Simulation summary

According to r2SCAN+rVV10, Li2GeN2 (space group P21/c) has a mean atomic volume of 9.9 Å³/atom.